## ThNCl (space group P4/nmm)
vdW-DF-cx results
formation energy per atom: -2.3 eV atom⁻¹